DFT results

DD-PBE0 on HSE06 geometries predicts that Y at the La position in hexagonal La2O3 (space group P-3m1, No. 164) (charge -1, spin 1/2, about Cs symmetry, nucleus: La with 7 O at 2.37 to 2.90 Å, 3.73 Å from the atom with the most spin, mean of 2 alike) (remark: hardly checked against measurements for such a metal; the defect's images may have set the spin's place; the orbital term is left out, and may be large; the isotropic part lacks core polarization) has a ¹³⁹La Fermi contact hyperfine coupling of -11.0 MHz and a ¹³⁹La dipolar hyperfine term A_dip (A∥ = A_iso + 2A_dip) of 4.02 MHz.
r2SCAN on HSE06 geometries predicts that Y at the Al position next to La at the Al position in corundum (Al2O3) (charge +1, spin 1/2, about C1 symmetry, nucleus: La with 10 O at 2.15 to 3.01 Å, part of the defect, 4.1 Å from the atom with the most spin) (remark: the isotropic part lacks core polarization) has a ¹³⁹La Fermi contact hyperfine coupling of 51.8 MHz and a ¹³⁹La dipolar hyperfine term A_dip (A∥ = A_iso + 2A_dip) of 66.5 MHz.
DD-PBE0 on HSE06 geometries gives La on Zr's site next to interstitial H in ZrSiO4 (space group I41/amd) (charge +2, spin 1, about C1 symmetry, nucleus: La with 8 O at 2.32 to 2.48 Å and 1 H at 2.67 Å, part of the defect, 4.73 Å from the atom with the most spin) (remark: the defect's images may have set the spin's place; the isotropic part lacks core polarization) a ¹³⁹La Fermi contact hyperfine coupling of 21.8 MHz and a ¹³⁹La dipolar hyperfine term A_dip (A∥ = A_iso + 2A_dip) of 7.48 MHz.
PBEsol on HSE06 geometries gives a vacant O site next to La at the Zr position in monoclinic ZrO2 (charge -2, spin 1/2, on the O site with 3 Zr at a mean 2.09 Å, about C1 symmetry, nucleus: La with 7 O at 2.26 to 3.16 Å, part of the defect, 3.57 Å from the atom with the most spin) (remark: hardly checked against measurements for such a metal; the isotropic part lacks core polarization) a ¹³⁹La Fermi contact hyperfine coupling of 21.7 MHz and a ¹³⁹La dipolar hyperfine term A_dip (A∥ = A_iso + 2A_dip) of 6.51 MHz.